{"compound": "Hg6LuCa", "space_group": "P-6m2", "method": "DFT-r2SCAN", "formation energy [eV/atom]": -0.4}
{"compound": "2H-PbI2", "method": "r2SCAN+rVV10", "formation energy [eV/atom]": -0.7, "measured": "formation enthalpy -41.77 kcal/mol, or -0.6038 eV/atom (298 K)"}
{"compound": "SiTe", "space_group": "Cmc2_1", "method": "Boltzmann equation in r2SCAN+rVV10", "share of the lattice thermal conductivity that is tunnelling between modes at 300 K by the Boltzmann equation in r2SCAN [%]": 0.25, "ratio of the lattice thermal conductivity in r2SCAN with dispersion forces at 300 K in the best direction to that in the worst": 8.8, "lattice thermal conductivity in its worst direction at 300 K by the Boltzmann equation in r2SCAN [W/(m K)]": 1.58, "mean width of the phonons, as a share of their frequency, in r2SCAN with dispersion forces at 300 K [%]": 0.8, "mean lattice thermal conductivity at 300 K by the Boltzmann equation in r2SCAN [W/(m K)]": 9.57}
{"compound": "Ta3N5", "space_group": "Cmcm", "method": "DFT-HSE06", "lattice thermal conductivity in its best direction at 300 K by the Boltzmann equation in HSE06 [W/(m K)]": 17.88}
{"compound": "chalcopyrite AlAgTe2", "method": "DFT-r2SCAN", "lattice thermal conductivity in its best direction at 300 K by the Boltzmann equation in r2SCAN [W/(m K)]": 1.65}
{"compound": "Pb3CaSe4", "space_group": "Cmmm", "method": "r2SCAN+rVV10", "lattice thermal conductivity in its best direction at 300 K by the Boltzmann equation in r2SCAN [W/(m K)]": 1.63}
{"compound": "LiMn2P3O10", "space_group": "P21/m", "method": "r2SCAN+U", "net magnetic moment [μB/atom]": 0.0}
{"compound": "In3AgP2Te2", "space_group": "P-4m2", "method": "derived from AMSET without the carriers' screening of phonons (r2SCAN's bands fitted to HSE06's, with spin-orbit coupling), and from the phonons' Boltzmann equation (r2SCAN+rVV10)", "peak figure of merit with electrons at 300 K for the calculated lattice": 0.086}
{"compound": "MnP-type MoAs", "space_group": "Pnma", "method": "DFT-r2SCAN", "resistivity at 300 K of a square wire 8 nm wide in r2SCAN, with any correction for spin-orbit coupling [μΩ cm]": 63.2, "Drude lifetime of the electrons at 300 K in r2SCAN, with any correction for spin-orbit coupling [fs]": 9.3, "phonon-limited resistivity at 77 K by Ziman's formula [μΩ cm]": 8.43, "plasma energy in r2SCAN, with any correction for spin-orbit coupling [eV]": 3.06, "rise of the phonon-limited resistivity with temperature at 300 K in r2SCAN, with any correction for spin-orbit coupling [% per K]": 0.365, "ratio of the highest to the lowest resistivity by direction in r2SCAN, with any correction for spin-orbit coupling": 1.85}
{"compound": "Ni4SmP2", "space_group": "P4_2/mnm", "method": "DFT-r2SCAN", "density [g/cm³]": 8.13, "states at Fermi level [per eV per atom]": 0.77}
{"compound": "Al3CuY3Si2", "space_group": "P-62m", "method": "DFT-r2SCAN", "highest vibration at Γ, without the longitudinal shift [cm⁻¹]": 312, "lowest optical vibration [cm⁻¹]": 125, "root-mean-square frequency of the vibrations [cm⁻¹]": 215.5}
{"compound": "chalcopyrite AlCuTe2", "method": "DFT-r2SCAN", "lattice thermal conductivity in r2SCAN at 300 K in the best direction [W/(m K)]": 9.80}
{"compound": "tetragonal SiS2", "space_group": "I-42d", "method": "DFT-HSE06", "computed band gap [eV]": 4.2}
{"compound": "Ta3LaSr2O11", "space_group": "Immm", "method": "DFT-HSE06", "computed least direct gap [eV]": 4.72, "computed band gap with spin-orbit coupling [eV]": 4.55, "density [g/cm³]": 7.04, "energy above competing phases [meV/atom]": 19}
{"compound": "In3Hg2Ag3Te8", "space_group": "P-4", "method": "DFT-HSE06", "computed band gap [eV]": 0.7}
{"compound": "GaRh4Ge3", "space_group": "R3", "method": "r2SCAN+rVV10", "shear modulus [GPa]": 64, "Young's modulus [GPa]": 170}
{"compound": "Ni7Mn", "space_group": "Fm-3m", "system": "(331) facet", "method": "DFT-r2SCAN", "surface energy [J/m2]": 2.4}
{"compound": "MnCo2Al4", "space_group": "R-3m", "method": "DFT-r2SCAN", "largest atomic moment [μB]": 3.17, "magnetisation [T]": 0.00, "size of the spin polarisation at Fermi level [%]": 0.00, "lead of parallel spins over the best other order [meV per magnetic atom]": -15}
{"compound": "Ru3YB2", "space_group": "P6/mmm", "system": "(11-21) facet", "method": "DFT-PBEsol", "work function [eV]": 4.2}
{"compound": "SiTe2", "space_group": "Ibam", "method": "r2SCAN+rVV10", "volume [Å³/atom]": 35}
{"compound": "CaGeO3", "space_group": "Pbca", "method": "DFT-r2SCAN", "density [g/cm³]": 3.90, "energy above competing phases [meV/atom]": 17, "cohesive energy [eV/atom]": 5.42, "measured": "CaGeO3 (perovskite, Pnma): density 5.17 g/cm³"}
{"compound": "Ir3Fe9B4", "space_group": "Pm", "method": "DFT-PBEsol", "mean spin polarisation of a current that phonons alone scatter [%]": 56, "largest spin polarisation along any direction of a current that phonons alone scatter [%]": 84, "size of the mean spin polarisation of a current that phonons alone scatter [%]": 56, "phonon-limited resistivity at 300 K along the best direction [μΩ cm]": 76.38}
{"compound": "AuPd2", "space_group": "Immm", "method": "DFT-r2SCAN", "volume [Å³/atom]": 16}
{"compound": "1T-PdSe2", "space_group": "P-3m1", "system": "(0001) surface", "method": "DFT-r2SCAN", "surface energy [J/m2]": 0.1}